{"compound": "Ta(110) single-crystal surface", "method": "r2SCAN+rVV10", "d-band centre of top-layer Ta with respect to E_F [eV]": 1.23}